Calculated properties

Formula & Symmetry & Method & V/N [Å^3/atom] \\
\hline
KTlCdSnS4 & I222 & PET-OMat-S (machine-learned potential) & 27.1 \\